Sr2MoWO8 (space group I-4)
functional: PBEsol
total (electronic + ionic) dielectric constant: 9.6